Formula & Space group & Theory & Result \\
\hline
Ga$_{9}$Rh$_{2}$Sr$_{3}$ & Immm, orthorhombic & r²SCAN & NN Rh–Ga separation 2.51 Å; nearest-neighbour Ga–Ga distance 2.65 Å; NN Sr–Ga separation 3.20 Å \\
C$_{10}$H$_{26}$Cu$_{3}$N$_{4}$O$_{20}$ & P-1, triclinic & r²SCAN+U+rVV10 & NN Cu–O separation 1.96 Å \\